Crystal, Space group, Theory, V/N [A^3/atom]
GaCa2GeN, P2_1/m, r2SCAN, 20.1